## wurtzite GaN (P63mc), Mn on Ga's site next to Sn on Ga's site, charge 0, spin 5/2, about C1 symmetry, nucleus: Ga with 4 N at 1.90 to 1.98 Å, 3.23 Å from the atom with the most spin, the higher in isotropic coupling's size of 2 such
hybrid DFT (HSE06) results
CQ(⁶⁹Ga): 16.6 MHz
electric field gradient asymmetry parameter: 0.82
spin density integrated over the atom's Voronoi cell: 0.010 electrons
Ns↑ − Ns↓ in the atom's PAW sphere: 0.003 electrons
p-orbital spin population in the atom's PAW sphere: 0.003 electrons
d contribution to the site's PAW-sphere spin magnetisation: 0.003 electrons